compound; space group; case; lab value; theory; computed VBM–CBM gap [eV]
BiSb3P4S4; P1; -; -; HSE06+D3(BJ); 1.44
ordered Hg0.5Cd0.5Te; P3m1; on the lattice of PbCdTe2; -; HSEsol; 0.18
orthorhombic InS; -; -; band gap = 2.07 eV (β, orthorhombic, indirect); PBEsol; 0.79
rock-salt CdS; Fm-3m; +4.5% uniaxial strain along [001]; unstrained CdS (P63mc): band gap = 2.4 eV (295 K); DD-RSH-CAM; 1.33